Simulation summary

r2SCAN+rVV10 gives chalcopyrite cadmium tin arsenide a ΔH$_{f}$ of -0.18 eV per atom. As measured, it has a formation enthalpy of -60.7 kJ/mol.

hybrid DFT (HSE06) gives Y3AlO6 (R-3) a ΔH$_{f}$ of -3.54 eV per atom.